First-principles data

Formula; Case; Functional; Remark; Result
gaseous Ti(tBu)(OMe)2; name: (tert-butyl)dimethoxotitanium; ωB97M-V//ωB97X-D3(BJ); not checked against measurements; adiabatic ionization energy 6.03 eV
gaseous P(NHtBu)2; name: bis(tert-butylamido)phosphorus; ωB97M-V//ωB97X-D3(BJ); not checked against measurements; adiabatic ionization energy 5.11 eV
gaseous FeCl(CO)3; name: tricarbonylchloroiron; CCSD(T)//ωB97X-D3(BJ); "not checked against measurements; a large triples correction; a ground state's spin is unsure"; adiabatic ionization energy 7.79 eV
gaseous Ta(CH2SiMe3)Cl4; name: tetrachloro(trimethylsilylmethyl)tantalum; PBE0-D3(BJ)//ωB97X-D3(BJ); "not checked against measurements; the ion is at best metastable"; adiabatic ionization energy 8.93 eV
gaseous IrOCl4; name: tetrachlorooxoiridium; r²SCAN-D4//ωB97X-D3(BJ); "not checked against measurements; this method's vertical and adiabatic electronic energies are in an impossible order, so at least one is poor"; adiabatic ionization energy (the cation is rearranged) 10.37 eV
gaseous Al(OH)(Me-amd); name: (N,N'-dimethylacetamidinato)(hydroxo)aluminium; ωB97M-V//ωB97X-D3(BJ); not checked against measurements; adiabatic ionization energy 5.00 eV
gaseous SeH(NiPr2); name: (diisopropylamido)hydridoselenium; CCSD(T)//ωB97X-D3(BJ); "not checked against measurements; the ion is at best metastable"; adiabatic ionization energy 7.29 eV
gaseous RuH(hfac)(CO); name: carbonyl(hexafluoroacetylacetonato)hydridoruthenium; ωB97M-V//ωB97X-D3(BJ); not checked against measurements; adiabatic ionization energy 8.49 eV
gaseous TiCl2(dmae); name: dichloro(2-dimethylaminoethoxo)titanium; ωB97M-V//ωB97X-D3(BJ); not checked against measurements; adiabatic ionization energy 6.91 eV
gaseous TeF6; name: tellurium hexafluoride; CCSD(T)//ωB97X-D3(BJ); not checked against measurements; "adiabatic ionization energy 14.70 eV; vertical electron affinity 1.22 eV; anion vertical detachment energy 3.78 eV"
gaseous NbCl4(OtBu); name: (tert-butoxo)tetrachloroniobium; r²SCAN-D4//ωB97X-D3(BJ); "not checked against measurements; the ion is at best metastable"; adiabatic ionization energy 9.22 eV
gaseous V(NtBu)Br3; name: tribromo(tert-butylimido)vanadium; B2GP-PLYP-D3(BJ)//ωB97X-D3(BJ); not checked against measurements; adiabatic ionization energy 9.58 eV
gaseous CrO2Et2; name: diethyldioxochromium; r²SCAN-D4//ωB97X-D3(BJ); not checked against measurements; "adiabatic ionization energy (the cation is rearranged) 8.07 eV; vertical electron affinity 1.58 eV; adiabatic electron affinity 2.20 eV; anion vertical detachment energy 2.57 eV"
gaseous MoCl5(NH2); name: amidopentachloromolybdenum; ωB97M-V//ωB97X-D3(BJ); "not checked against measurements; unsure, as CCSD(T) disagrees"; "adiabatic ionization energy (the cation is rearranged) 8.46 eV; anion vertical detachment energy 4.86 eV"
gaseous BMe(CH2Ph); name: (benzyl)(methyl)boron; ωB97M-V//ωB97X-D3(BJ); not checked against measurements; adiabatic ionization energy (the cation is rearranged) 5.52 eV
gaseous LaCl2(thf); name: dichloro(tetrahydrofuran)lanthanum; ωB97M-V//ωB97X-D3(BJ); not checked against measurements; adiabatic ionization energy 4.81 eV